{"formula": "Li2SrOs2O7", "sg": "I4/mmm", "xc": "hybrid DFT (HSE06)", "calculated lowest direct bandgap [eV]": 2.38}
{"formula": "metaarsenic acid (HAsO3)", "sg": "P2_1/c, No. 14", "xc": "hybrid DFT (HSE06)", "calculated lowest direct bandgap [eV]": 5.85, "calculated Eg^SOC [eV]": 5.76}
{"formula": "ZrS2Br12", "sg": "R-3m", "xc": "r2SCAN+rVV10", "calculated lowest direct bandgap [eV]": 2.09}
{"formula": "SnZrCaBaO6", "sg": "F-43m, No. 216", "xc": "DFT (r2SCAN)", "calculated lowest direct bandgap [eV]": 4.82, "calculated Eg^SOC [eV]": 4.82}
{"formula": "K3PuO4(OH)2·2H2O", "sg": "P2_1/c, No. 14", "xc": "hybrid DFT (HSE06)", "calculated lowest direct bandgap [eV]": 3.42}
{"formula": "Na2AgCeBr6", "sg": "C2", "xc": "hybrid DFT (HSE06)", "calculated lowest direct bandgap [eV]": 4.68}
{"formula": "NiAg4TeO6", "sg": "P-1, No. 2", "xc": "r2SCAN+U", "calculated lowest direct bandgap [eV]": 0.66, "calculated Eg^SOC [eV]": 0.55}
{"formula": "gadolinium oxyhydroxide (GdO(OH))", "sg": "P2_1/m, No. 11", "xc": "DFT (r2SCAN)", "calculated lowest direct bandgap [eV]": 4.45}
{"formula": "Li3Nb2VO6 (lithium niobium vanadium oxide)", "sg": "C2/m, No. 12", "xc": "hybrid DFT (HSE06)", "calculated lowest direct bandgap [eV]": 1.26}
{"formula": "Al2AsSe4", "sg": "P4/nnc, No. 126", "xc": "hybrid DFT (HSE06)", "calculated lowest direct bandgap [eV]": 2.45, "calculated Eg^SOC [eV]": 2.34}
{"formula": "MgTiO4B", "sg": "Pmc2_1, No. 26", "xc": "hybrid DFT (HSE06)", "calculated lowest direct bandgap [eV]": 2.92}
{"formula": "Bi2HoO4Cl", "sg": "P4/mmm, No. 123", "xc": "GW (G0W0@r2SCAN)", "remark": "4f levels left out", "calculated lowest direct bandgap [eV]": 3.11, "quasiparticle renormalization factor Z at the VBM": 0.78, "quasiparticle weight at the conduction band minimum": 0.83, "calculated Eg^SOC [eV]": 2.74, "calculated minimum vertical band gap in the presence of SOC [eV]": 2.96}